{"formula": "CrWN2(11-20) surface", "sg": "R3m", "case": "7.1-Å-thick slab", "xc": "r2SCAN", "remark": "not the ground state", "specific surface energy [J m⁻²]": 2.16}